First-principles data

Task: estimate the transition-state theory on optB88-vdW//r²SCAN+rVV10 result for the reaction [C5H7O2]* + MoCl5 → Cl* + [C5H7O2]MoCl4* at a full inhibitor layer of acetylacetone (enol) (bound by Hacac + OH* → C5H7O2* + H2O; 3.3 per nm²) on amorphous HfO2 with 6.7 OH per nm² (1.19 nm² cell, gas at 10 Pa) (remark: not checked against measurements; an electron may have moved between the precursor and the surface; one patch of a glass that a learned potential made; the adsorbed precursor is ionized, so this holds only at about one per cell; the product can fall back, so it assumes a further step that takes 1 s; with estimated vibrations).
Answer: log10 of the net rate per site in s⁻¹ at 250 °C, ignoring competing reactions -13.8, log10 of the net rate per site in s⁻¹ at 400 °C, ignoring competing reactions -13.8 and log10 of the net rate per site in s⁻¹ at 550 °C, ignoring competing reactions -13.8